With PBE0, we obtain for LuBO3 (P-62c) a static dielectric constant κ of 8.7.